DFT results

When the etch step (*O)Si(OH)3 + H2O(g) + H2O(g) → *OH + H2O(g) + Si(OH)4(g) (H2O breaking the last Si-O back bond, with a second H2O as the proton's relay; once the site has reacted with 2 H2O) on amorphous SiO2 with 4.1 OH per nm² (at the Si that starts bonded to O at 1.61, O at 1.61, O at 1.63 and O at 1.65 Å, whose 1.63 Å bond breaks, 1.45 nm² cell) is calculated with HSE06-D3(BJ)//r2SCAN+rVV10 (remark: r2SCAN+rVV10 missed its lab check on barriers; a higher saddle may lie on the way; one patch of a glass that a learned potential made; one site of one small amorphous model; the surface is metastable, as it has a lower form), the forward barrier from the adsorbed state is 1.70 eV, the energy of the transition state with respect to the infinitely separated reactants is 0.36 eV, the activation energy of the reverse reaction starting from the adsorbed products is 1.17 eV and the overall reaction barrier, taken as the greatest climb from any state to a later one on the energy profile including desorption is 2.08 eV.